(111) cleavage through a layer of substitutional Sb on Si sites in cobalt disilicide (CoSi₂) (space group Fm3̄m) (fluorite (C1) structure, 2.05 Sb atoms/nm², i.e. 1 per 4 primitive cells of the cleavage plane, no net charge in the cell, fracture between atomic planes separated by 1.53 Å, both surfaces terminated by Si) was studied in RPBE on rescaled r2SCAN geometries (remark: not checked against measurements), where its change in relaxed cleavage energy per antimony atom (energy of segregation from the crystal to the cleaved surface, negative means embrittlement) equals -2.19 eV, its change in relaxed work of separation ΔW_sep/W_sep,0 relative to the pure crystal equals -26.6 % and its relaxed work of separation W_sep (both surfaces combined) equals 1.927 J/m2.